Calculated properties

crystal; symmetry; system; observed; method; remark; result
CaLa2O4; Fd-3m; neutral calcium-site vacancy, 28 atoms per supercell; -; r2SCAN meta-GGA; -; "M_tot per cell 2 μ_B; largest on-site spin moment 0.149 μ_B"
MgNiO2; Pmmm; manganese on the nickel site, 1/8 substitution; -; GW (G0W0 from r²SCAN); -; "calculated maximum bandgap in the neighbourhood of the Fermi energy 3.165 eV; calculated energy separation between the highest filled and lowest empty states 3.165 eV"
AuSn2; C2/c; -; AuSn2 (Pbca): band gap 0 eV (a metal, no gap); HSE06 hybrid DFT; -; calculated bandgap 0.00 eV
Al2Ru3Ti; P-3m1; (11-20) slab, thickness t = 8.5 Å; -; AM05; doubtful: it includes the strain energy of another functional's geometry; surface energy per unit area 2.70 J/m2
AgFe5NiPt3; Pmm2; -; -; GAM; -; total magnetic moment per atom 1.71 Bohr magnetons per atom
AgAl; P3m1; zinc on the aluminum site (site 1 of 3), dopant: Zn, 8.33%; -; r2SCAN meta-GGA; -; "unit cell dimension a 2.920 Å; lattice constant c 13.37 Å; mean distance between the dopant and its 12 nearest neighbours 2.848 Å; relative change in volume per atom -0.389 %"
AlBSb2; I-42d; -; -; r2SCAN meta-GGA; -; CBM effective mass 0.20 m₀
CuIn2MnS4; I-42m; zinc on the indium site, 1/8 substitution; -; r2SCAN meta-GGA; -; "unit cell dimension a 5.675 Å; lattice constant c 11.20 Å; mean distance between the dopant and its 4 nearest neighbours 2.369 Å; relative change in volume per atom -1.790 %"
BaPdSb2Zn; Cmme; -; -; r²SCAN+rVV10; -; DOS within ~0.4 eV of EF 0.277 states/eV per atom
Pd3Sb2S2; I213; -; -; HSE06 hybrid DFT; -; DOS within ~0.4 eV of EF 0.210 states/eV per atom
AsCaSe3; P1; iodine on the selenium site (site 4 of 6), 1/18 substitution; -; vdW-DF-cx; doubtful: it includes the strain energy of another functional's geometry; substitutional energy -0.03 eV
Cs3FO4Te; P-43m; neutral fluorine self-interstitial, 36 atoms per supercell; -; r2SCAN meta-GGA; doubtful; calculated maximum bandgap in the neighbourhood of the Fermi energy 2.405 eV
RbKCdO2; I4mm; (110) surface, 11.3 Å film; -; HSE06 hybrid DFT; -; "mean nearest-neighbour distance 2.276 Å; z_max − z_min of the slab's atomic positions 8.806 Å; shortest interatomic distance 1.970 Å"
chalcopyrite lithium aluminum telluride; -; -; -; TASK; -; calculated min. direct gap 3.767 eV
Cd2PbSeTe2; Cm; (010) slab, thickness t = 6.8 Å; -; DFT-LDA; -; valence band maximum below the vacuum level 5.21 eV
GeSbV6; Pm-3; silicon on the germanium site, 1/4 substitution; -; DFT-LDA; doubtful: it includes the strain energy of another functional's geometry; substitutional energy -0.48 eV
Hg2MgS3; Cmc21; -; -; DFT (PBEsol); -; "vt (polycrystal) 1.652 km/s; ΘD (elastic) 191.2 K"
α-quartz germania; -; iron on the germanium site, 1/9 substitution; -; r2SCAN meta-GGA; -; "M_tot per cell 4 μ_B; largest on-site spin moment 3.091 μ_B"
BGaNP; C2/m; two-dimensional (2D) nanosheet, 3 layers thick; -; r²SCAN+D3(BJ); -; "mean nearest-neighbour distance 1.651 Å; thickness d from the bottommost to the topmost atom 15.45 Å; average layer spacing d_avg 6.059 Å"
FeSc5; C2/m; -; -; HSE06 hybrid DFT; doubtful: it includes the strain energy of another functional's geometry; heat of formation 0.10 eV atom⁻¹
AuGa3Sc4; P4/mmm; -; -; HSE06 hybrid DFT; -; calculated bandgap 0.00 eV
MoTaW4; P-3m1; neutral tungsten-on-tantalum antisite defect, vs. pure elements, 36 atoms/cell; -; SevenNet-l3i5 (machine-learned potential); -; ΔEf 0.59 eV
Mo3Nb4Ru7; P2/m; tungsten on the molybdenum site (8-fold site), 1/6 substitution; -; HISS; -; DOS within ~0.4 eV of EF 0.342 states/eV per atom
Mo3VS5Se3; P3m1; neutral Se vacancy (site 2 of 3), 36-atom cell, from the pure elements; -; r2SCAN meta-GGA; doubtful: it includes the strain energy of another functional's geometry; ΔEf 2.59 eV